According to r2SCAN meta-GGA, the (311) surface of spinel ZnGa2O4 (Fd-3m) (remark: may be polar) has a surface energy of 1.56 J/m2.
According to r2SCAN+rVV10, the (311) surface of zinc-blende GaP (F-43m) (remark: may be polar) has a surface energy of 1.29 J/m2. When GaP (zinc-blende, F-43m) is measured, the surface energy is 1.9 J/m² ((110) face).
According to r2SCAN meta-GGA, the (11-20) surface of Ca2MgNi16 (R3m) has a surface energy of 1.86 J/m2.
At the r2SCAN meta-GGA level, the L10 CuAu(100) surface (P4/mmm) shows a surface energy of 1.29 J/m2.